Calculated properties

Crystal, Space group, Case, Method, Remark, Result
O vacancy near the interface of orthorhombic HfO2(100) on amorphous Al2O3, -, "0.0 Å into the amorphous Al2O3 from interface 1, total charge +1, reaction: H in the O vacancy → the vacancy + H on a nearby anion", r2SCAN + harmonic transition-state theory, one path at one site in one model; only H's modes are counted; no tunnelling; not checked against measurements, forward H/D kinetic isotope effect at 125 °C 1.9; forward H/D kinetic isotope effect at 400 °C 1.6
"TiN(111), with a full layer of NH in the places of the next N", -, "reaction N-H* + SiH2(NEt2)2 → N-SiH2(NEt2)* + HNEt2 (first ligand exchange), 0.93 nm² cell", rev-vdW-DF2//r2SCAN+rVV10, r2SCAN+rVV10 missed its lab check on barriers; a higher saddle may lie on the way; crowded by its periodic images, energy barrier measured from the adsorbed state 0.97 eV; apparent barrier referenced to separated reactants 0.23 eV
"Si(111), with one OH on each top Si atom", -, "reaction O-H* + InMe3 → O-InMe2* + CH4 (first ligand exchange), periodic cell with a 1.15 nm² cross section", r2SCAN+rVV10, "its k-points omit Γ, so the gap may be too wide", "theoretical thin-slab E_g including surface states prior to reaction 1.30 eV; theoretical electronic gap of the thin slab model with its surface states in the TS structure 1.30 eV; theoretical band gap of the thin slab after the reaction step (surface states included, any gas-phase product removed) 1.28 eV"
Ti substituted on the Si site at the CoSi2 (fluorite) Σ5 (310)[001] symmetric tilt boundary, -, solute coverage of 1.12 nm⁻², LAK + Landauer transport, the same calculation in r2SCAN missed its lab check on pure metals' clean boundaries; a lower structure may exist; may not be converged, "impurity-induced excess boundary resistance (resistance × area) 0.24 fΩ m²; specific resistance (resistance × area) 2.71 fΩ m²; mean electron reflectance 68.1 %; area-normalised Landauer conductance, G/A 0.2512 ×10¹⁵ S/m²"
an N vacancy near the interface of SiO2 on Si3N4 (model 2), -, "6.3 Å into the amorphous Si3N4 from interface 2, at a site bonded to 3 Si", HSE06, one site in one model; this method missed its lab check, effective Hubbard correlation energy U of the defect at charge +1 0.40 eV; effective Hubbard correlation energy U of the defect at charge 0 1.09 eV
fluorinated α-Al2O3 (0001) surface bearing 15.3 bridging F atoms/nm², -, "recoil ejection of Al from the surface, individual trajectory of aluminum recoiling perpendicularly outward from 2.89 Å below the slab's highest atom, initial kinetic energy 16.96 eV, 6 Al–O bonds to the surface, 0 K, 1.37 nm² cell", r2SCAN molecular dynamics, -, net potential-energy increase ΔE_p after 4.99 fs 1.92 eV; net potential-energy increase ΔE_p after 10.42 fs 3.67 eV; net potential-energy increase ΔE_p after 15.25 fs 4.04 eV; net potential-energy increase ΔE_p after 21.46 fs 4.91 eV; net potential-energy increase ΔE_p after 28.59 fs 7.93 eV; net potential-energy increase ΔE_p after 36.37 fs 10.45 eV
gas-phase protolysis Pt(CH3)Cp(OH)2 + H2O → PtCp(OH)3 + CH4, -, -, ωB97X-D3(BJ), -, internuclear separation of the reacting Pt–C bond in the first reactant 2.04 angstrom; MBO(Pt–C) for the reacting bond in the first reactant 0.93; Hirshfeld charge of Pt in the first reactant 0.59 e; length of the reacting H–O bond in the second reactant 0.96 angstrom; Mayer bond order of the reacting H-O bond in the second reactant 1.00
one Ru adatom on the Au(111) surface biaxially compressed by 1.5%, -, -, PBEsol, the same calculation in r2SCAN+rVV10 missed its lab check on metal adatoms, adsorption energy referenced to the isolated gas-phase atom (negative if bound) -3.633 eV
porous OSG (SiCOH) network of composition Si27C18O45H54 with three Si atoms for every two methyl groups, -, "reaction Si-O + CH3OH → Si-OCH3 + H-O of one molecule with one Si-O bond, single site chosen for low product energy, bond length: 1.63 Å, attacked Si coordination: 3 O + 1 C, leaving O coordination: 2 Si, bond angle at that O: 138°", transition-state theory on r2SCAN+rVV10, not checked against measurements; the glass is a bond-switching model; may be several orders of magnitude too high; the highest of 2 saddles; a higher saddle may lie on the way; no tunnelling or back reaction, "intrinsic rate constant at 25 °C with the molecule in place at the bond (log10 of the value in s⁻¹) -13.1; log₁₀ k_eff (effective rate per bond in s⁻¹, equilibrium with 1 bar gas, 25 °C) -14.5"
elementary step MoOCl4* → MoOCl3* + Cl* on O-covered Mo(110) with 10.7 preadsorbed O atoms per nm², -, simulation cell of 1.12 nm² in the surface plane, optB88-vdW//rev-vdW-DF2, "the same calculation in rev-vdW-DF2 missed its lab check on clean surfaces' barriers; the layer rearranges into a higher form than its reference, and a lower one may exist; an adsorbed state may be short-lived; it may split as it lands; a ligand has nearly left the adsorbed molecule; the layer has a lower arrangement that the search missed; the barrier may be far too high, as the path may not begin at the reactant's lowest pose; a lower path, on which other bonds change too, may exist", "E_a of the reverse step, with the products adsorbed apart as the reference 1.93 eV"
surface reaction Ir(CH2CHCH2)(CO)3_ads → Ir(CO)3_ads + CH2CHCH2_ads on Ir(211) with an O precoverage of 7.7 × 10¹⁴ atoms/cm², -, simulation cell of 1.82 nm² in the surface plane, harmonic transition-state theory on RPBE//rev-vdW-DF2, "an adsorbed state may be short-lived; it may split as it lands; the barrier may be too high, as the path starts above the reactants' lowest state; a lower path may have been missed; may be too fast, as any rise to the separated fragments isn't counted; the reactant is unbound in this method, so this means little", log10 of the forward rate constant in s⁻¹ at 200 °C -1.9; log10 of the forward rate constant in s⁻¹ at 300 °C 0.6; log10 of the forward rate constant in s⁻¹ at 400 °C 2.4
α-quartz SiO2(0001) with 9.7 geminal silanols per nm², -, "etch step (*O)SiF3 + CH3F(g) → *OCH3 + SiF4(g) (CH3F breaking the last Si-O back bond; once the site has reacted with 1 HF), 1.44 nm² cell", RPBE//r2SCAN+rVV10, not checked against measurements; other bonds change too, ΔE (separated reactants → separated products) -0.05 eV; ΔE (separated reactants → adsorbed products) 0.04 eV
tetragonal HfSiO4, I4_1/amd, "lanthanum-on-hafnium substitution next to a silicon-on-hafnium antisite defect, charge -1, atom: O with 1 Si at 1.60 Å and 1 Hf at 2.11 Å, 2.7 Å from the defect", PBEsol ΔSCF on r2SCAN geometries, such values missed their lab check, O 1s BE shift vs. pristine crystal -1.33 eV
non-crystalline InGaZnO4 with 6.9 surface OH per nm², -, "reaction O-WCl4* + H2O → O-WCl3(OH)* + HCl (co-reactant's ligand exchange; following O-H* + WCl5 → O-WCl4* + HCl; the grafted W is bonded to one O and one OH of the surface), 1.16 nm² slab cell", rev-vdW-DF2//r2SCAN+rVV10, "r2SCAN+rVV10 missed its lab check on barriers; a higher saddle may lie on the way; a lower path may exist; charge probably enters the slab's conduction band, so it's sensitive to the k-mesh and method; one patch of a glass that a learned potential made; other bonds change too; the barrier may be largely the molecule's release from another site; the reference surface relaxed to a lower form; the starting fragment isn't quite the equation's", overall kinetic barrier for reaction and desorption (largest cumulative climb between any state and a later one) 1.27 eV
HfF4 (bulk), C2/c, etch reaction HfF4(s) + 2 NH3(g) → HfF2(NH2)2(g) + 2 HF(g), rev-vdW-DF2//r2SCAN+rVV10, only r2SCAN+rVV10 has a lab check's verdict, ΔE_rxn per atom removed (overall reaction) 4.30 eV
SiC, F-43m, "in biaxial tension in (110), equal strains in the plane, free along its normal", r²SCAN, -, interatomic distance of the most elongated Si-C neighbor pair at 22% applied biaxial strain 2.394 angstrom
regular O atom near the interface of Al2O3 on cation-terminated In0.5Ga0.5As(001), -, "0.5 Å into the amorphous Al2O3 from interface 1, the upper cation-terminated (001) face of In0.5Ga0.5As against Al2O3, total charge +1, reaction: H in a bond of the channel → H on the interface's O", r2SCAN + harmonic transition-state theory, one path at one site in one model; the bonds that change differ from those named; only H's modes are counted; no tunnelling; not checked against measurements, forward H/D kinetic isotope effect at 125 °C 2.3; forward H/D kinetic isotope effect at 400 °C 1.8
bare RuO2(110), -, "ordered monolayer of the thiol C12H26S (R-SH → RS* + H*, R = dodecyl, H* on a surface anion), 5.1 molecules per nm², 2 per cell", r2SCAN+rVV10 on rev-vdW-DF2 geometries, "this kind of calculation missed its lab check; r2SCAN+rVV10's magnetism here may be an artefact; such changes were mostly too negative; a packing that reacted further is lower, so the layer may not last; without spin, though the layer may be magnetic", work function shift ΔΦ on coating -2.14 eV
cadmoselite (CdSe), -, lithium interstitial defect, r2SCAN+rVV10 with HSE06 band edges + a hydrogenic model with r2SCAN's band mass, "a lower state may be missing; spin-orbit coupling matters here, and is left out", (+/0) charge transition level above the VBM 1.57 eV; donor ionization energy (+/0) 0.02 eV
HfO2, Pca21, "La on Hf's site next to Y on Hf's site, in its lowest form at each charge", r²SCAN, the pair may not be bound; its two charges lie on unlike sites or axes; not checked against measurements, (0/2−) charge transition level above the VBM 0.28 eV; pressure coefficient of the (0/-2) charge transition level with respect to the valence band edge 7 meV/GPa; pressure derivative of the (0/-2) level depth below the conduction-band minimum 4 meV/GPa
the reaction cyclo[CH(SiCl)CHCHCHCH]* → cyclo[CH(Si)CHCHCHCH]* + Cl* on Si-terminated Mo5Si3(110), -, -, rev-vdW-DF2, not checked against measurements, reaction energy with each species adsorbed separately -0.28 eV
cubic TaN (tantalum nitride), Fm-3m, "freestanding 0.64 nm (111) film, 5-layer slab, Ta-terminated on both sides", PBEsol + non-self-consistent spin-orbit coupling on rescaled r2SCAN geometries, -, "g(E_F), electronic density of states per atom at the Fermi level 0.429 states/(eV atom)"
polar o-HfO2 with 6.25% of the cations replaced by Mg and 3.12% of the O sites left vacant as compensation, -, "(001) film with ε_xx = ε_yy = -2% in the film plane, one Hf30Mg2O62 SQS supercell, all polar units switched together via the tetragonal phase", HSE06 on r2SCAN+rVV10 geometries, the tetragonal structure is distorted, theoretical band-gap energy (at the transition state) 5.84 eV
the reaction Ni(CH2CHCH2)(Cp)* → Ni(CH2CHCH)(Cp)* + H* on Ni-terminated δ-Ni2Si(100) (axes b < a < c) precovered with 2.9 N(CH3)2 per nm², -, 1.05 nm² cell, r2SCAN+rVV10//rev-vdW-DF2, "the same calculation in rev-vdW-DF2 missed its lab check on clean surfaces' barriers; the surface itself rearranges; the layer rearranges into a higher form than its reference, and a lower one may exist; it binds differently on the clean surface", difference in gas-referenced transition-state energy between the covered and clean surfaces (covered − clean) 2.26 eV